Simulation summary

formula; space group; system; measured; theory; result
Y7Ga3N2; P2/m, No. 10; -; -; LDA; density of states within about 0.4 eV of the Fermi level 0.472 states/eV per atom
In3SbS6; P2_1/m, No. 11; -; -; MACE-MPA-0 (machine-learned potential); formation energy -0.5 eV/atom
TlYbS2; R-3m, No. 166; neutral vacant S site, 28-atom cell; -; r²SCAN; density of states within about 0.4 eV of the Fermi level 0.300 states/eV per atom
corundum-type V2O3; R-3c; -; ordered moment = 1.2 μB (for V); TM; "density of states within about 0.4 eV of the Fermi level 0.587 states/eV per atom; spin polarisation near the Fermi level 75.67 %; largest spin moment on one atom 1.858 μB"